First-principles data

Pt5Ga3 [Pbam] was studied in HSE06, where its formation energy equals -0.75 eV/atom.
Lu2S2Te [P-3m1] was studied in r²SCAN, where its formation energy equals -2.01 eV/atom.
Within TPSS, Zr₄PdPtNi₂Si₄ [Pm] (remark: doubtful: it includes the strain energy of another functional's geometry) is found to have a formation energy of -0.80 eV/atom.
Ti₂MoAl₃ [Cmmm] was studied in RPA@r2SCAN, where its formation energy equals -0.34 eV/atom.
Within LDA, Sn₂Cd₆S₇Se [P3m1] (remark: doubtful: it includes the strain energy of another functional's geometry) is found to have a formation energy of -0.50 eV/atom.
YPt2Ge2 [I4/mmm] was studied in GGA-PBEsol, where its formation energy equals -0.84 eV/atom.
Within WC, YScN₂ [C2/m] (remark: doubtful: it includes the strain energy of another functional's geometry) is found to have a formation energy of -1.94 eV/atom.
Ba₃ScO [Pm3̄m] was studied in MACE-MPA-0 (machine-learned potential), where its formation energy equals -0.75 eV/atom.
Within SevenNet-l3i5 (machine-learned potential), TiNiCo₂ [P4/mmm] (remark: doubtful: it relaxed to a cell whose proportions differ from the given one's by over 8%) is found to have a formation energy of -0.37 eV/atom.
Within LDA, Sc₃Ag₃ReSe₈ [R3̄m] (remark: doubtful: it includes the strain energy of another functional's geometry) is found to have a formation energy of -0.74 eV/atom.
Within r²SCAN, C4H6N2S2Ge [Pmmn] (remark: doubtful: it includes the strain energy of another functional's geometry) is found to have a formation energy of -0.07 eV/atom.
Within SOGGA, Pd₈CuNiIn₆ [I4/mmm] (remark: doubtful: it includes the strain energy of another functional's geometry) is found to have a formation energy of -0.42 eV/atom.
Within rev-vdW-DF2, La2PBr2 [P-3m1] is found to have a formation energy of -2.01 eV/atom.
Within SOGGA, MgAgCd₂Te₄ [Ama2] is found to have a formation energy of -0.28 eV/atom.
Within RPA@r2SCAN, Na₂CdGeS₄ [I4̄2m] (remark: doubtful: it includes the strain energy of another functional's geometry) is found to have a formation energy of -0.99 eV/atom.
CdHgMn2S4 [I-42m] was studied in r²SCAN, where its formation energy equals -0.79 eV/atom.